Relaxed structures from a DFT study of the gas-phase protolysis MoCl5 + CH3C(O)OH → Mo(CH3C(O)O)Cl4 + HCl

They can include metastable forms and fragments. Learned potentials proposed many of the starting structures.

A free molecule (2 C, 4 Cl, 3 H, 1 Mo and 2 O atoms, doublet), relaxed in ωB97X-D3(BJ):
12
pbc="F F F"
Mo 0.886 -1.36 -0.723
C -1.144 1.738 0.895
H -2.179 1.389 1.036
H -1.157 2.544 0.148
H -0.737 2.096 1.848
C -0.329 0.601 0.383
O -0.546 0.114 -0.794
O 0.588 0.031 1.025
Cl 2.156 0.233 -1.749
Cl 2.437 -2.229 0.548
Cl -0.872 -2.62 0.004
Cl 0.895 -2.537 -2.621

The reactants' complex (2 C, 5 Cl, 4 H, 1 Mo and 2 O atoms, doublet), relaxed in ωB97X-D3(BJ):
14
pbc="F F F"
Mo 0.875 -1.483 -1.13
Cl 0.441 -2.389 0.894
Cl -0.967 -2.417 -2.055
Cl 2.773 -0.463 -0.098
Cl 1.039 0.086 -2.723
Cl 2.192 -3.061 -1.968
C -1.653 1.627 1.041
H -2.378 1.658 0.219
H -2.1 1.076 1.885
H -1.394 2.636 1.386
C -0.428 0.882 0.613
O -0.48 0.053 -0.303
O 0.652 1.157 1.292
H 1.429 0.636 0.947

A free molecule (2 C, 4 Cl, 3 H, 1 Mo and 2 O atoms, doublet), relaxed in ωB97X-V:
12
pbc="F F F"
Mo 0.921 -1.345 -0.649
C -1.164 1.715 0.824
H -2.073 1.285 1.277
H -1.464 2.4 0.019
H -0.594 2.238 1.603
C -0.361 0.593 0.266
O -0.535 0.138 -0.912
O 0.534 -0.019 0.934
Cl 2.461 0.179 -1.423
Cl 2.456 -2.385 0.568
Cl -0.755 -2.678 0.195
Cl 0.574 -2.119 -2.701
